DFT results

- Hf2CSn (R3m), neutral Hf vacancy (site 1 of 2), 28-atom cell, from the pure elements: HSE06 (remark: doubtful: it includes the strain energy of another functional's geometry) formation energy E<sub>f</sub> 4.4 eV
- MgZn<sub>7</sub>S<sub>7</sub>Te (P1), neutral vacancy on the sulfur sublattice (site 5 of 7), 32-atom supercell, referenced to the pure elements: r2SCAN formation energy E<sub>f</sub> 3.8 eV
- CuInCl<sub>4</sub> (I-4), neutral indium-on-copper antisite, 30-atom supercell, referenced to the pure elements: PBEsol formation energy E<sub>f</sub> 0.0 eV
- CrIn2Se4 (Imma), neutral Cr-on-In antisite (6-fold site), 28-atom cell, from the pure elements: r2SCAN+rVV10 (remark: doubtful: it includes the strain energy of another functional's geometry) formation energy E<sub>f</sub> -0.4 eV